DFT results

Q: What does r²SCAN give for MgZn2As2P4 in P-42m (remark: doubtful: the cell and its end members may not have kept one structure)?
A: The energy relative to the composition-weighted average of Mg3As2P4 and Zn3As2P4 in their P-43m forms is 2.298 meV/atom.